We ran r2SCAN+U+rVV10 on Ra₂NiCl₆ [Fm-3m] and found that its distance between the nearest nickel and chlorine atoms is 2.38 Å and its distance between the nearest radium and chlorine atoms is 3.42 Å. When La₂Ag₃Zn₂ [Cmcm] is calculated with r²SCAN, the principal component of the electric field gradient at the zinc site is -3.14 ×10²¹ V/m², the EFG asymmetry (Zn) is 0.59, the size of the Zn NMR quadrupolar coupling CQ is 9.25 MHz and the highest ν_NQR(Zn) is 2.62 MHz. We ran r²SCAN on Pr₃WO₆Cl₃ [P6₃/m] and found that its bulk modulus K is 106 GPa. When FeCu₄Zn₅ [P4/mmm] is calculated with r²SCAN, the magnetization M is 0.2 μB/atom. When Hf₃Fe₂ [P4/mmm] is calculated with r²SCAN, the distance between the nearest hafnium and iron atoms is 2.71 Å and the minimum Hf–Hf interatomic distance is 3.09 Å. When Sr₃Mg₂Cu₄ [C2/m] is calculated with r²SCAN, the cell volume per atom is 25 Å³/atom. We ran r²SCAN on K2Hg2(SO3)Cl4 [P21/m] and found that its average atomic basin volume of potassium from Bader analysis is 21.1 Å3, its average atomic basin volume of mercury from Bader analysis is 23.0 Å3, its average atomic basin volume of oxygen from Bader analysis is 18.4 Å3, its average atomic basin volume of sulfur from Bader analysis is 6.9 Å3 and its average atomic basin volume of chlorine from Bader analysis is 31.3 Å3. We ran r²SCAN on Sr₅In₂Sn [I4/mcm] and found that its Fermi-level DOS including spin-orbit effects is 0.70 per eV per atom. We ran r²SCAN on CaMg₄Pd₁₅ [P4/mmm] and found that its cell volume per atom is 16 Å³/atom. When LaAu₂InSn [P4/nmm] is calculated with HSE06, the theoretical energy gap is 0.0 eV. We ran r²SCAN on HgAsP [P1] and found that its number of electrons in occupied 5d states per Hg atom is 9.9, its centre of gravity of the occupied Hg 5d states with respect to the top of the valence band is -6.82 eV, its number of electrons in occupied 4s states per As atom is 1.8, its centre of gravity of the occupied As 4s states with respect to the top of the valence band is -10.69 eV, its number of electrons in occupied 4p states per As atom is 3.4 and its centre of gravity of the occupied As 4p states with respect to the top of the valence band is -3.49 eV. When CrNi₂Pt [I-4m2] is calculated with r²SCAN, the E_f is -0.2 eV per atom.